First-principles data

HSE06 run on ordered Mg₀.₂₅Cd₀.₇₅S₀.₅Se₀.₅ (space group No. 160), -1% biaxial strain parallel to (0001) finished: out-of-plane strain ε⊥ for the (0001) orientation = 0.796 %